* chalcopyrite CdSnP2 (I-42d), (110) surface, 4.2 Å film: r2SCAN average distance from each atom to its closest neighbor 2.454 angstrom, geometric slab thickness excluding atomic radii 2.965 angstrom, minimum distance between any two atoms 2.425 angstrom
* CdCl2 (R-3m), freestanding sheet, 1L: r²SCAN+D3(BJ) average distance from each atom to its closest neighbor 2.642 angstrom, thickness excluding van der Waals radii 2.888 angstrom, length of lattice vector a 3.832 angstrom
* ordered InP0.5Sb0.5(11-20) surface (R3m), 8.9 Å thick film: PBE average distance from each atom to its closest neighbor 2.635 angstrom, geometric slab thickness excluding atomic radii 7.771 angstrom, minimum distance between any two atoms 2.551 angstrom
* Nb2TaC3(010) surface (Immm), 4.4 Å thick film: PBEsol average distance from each atom to its closest neighbor 2.133 angstrom, geometric slab thickness excluding atomic radii 2.260 angstrom, minimum distance between any two atoms 2.104 angstrom
* MnSn2 (I4/mcm), (101) surface, 10.3 Å film: PBEsol average distance from each atom to its closest neighbor 2.672 angstrom, geometric slab thickness excluding atomic radii 8.969 angstrom, minimum distance between any two atoms 2.627 angstrom
* KMgSb (P4/nmm), (100) surface, 4.8 Å film: PBE average distance from each atom to its closest neighbor 3.007 angstrom, geometric slab thickness excluding atomic radii 3.006 angstrom, minimum distance between any two atoms 2.804 angstrom
* MoHfCN(11-20) surface (P3m1), 5.9 Å thick film: PBEsol average distance from each atom to its closest neighbor 2.066 angstrom, geometric slab thickness excluding atomic radii 4.593 angstrom, minimum distance between any two atoms 1.978 angstrom
* TaTe4(110) surface (P4/mcc), 9.2 Å thick film: PBEsol average distance from each atom to its closest neighbor 2.826 angstrom, geometric slab thickness excluding atomic radii 8.346 angstrom, minimum distance between any two atoms 2.812 angstrom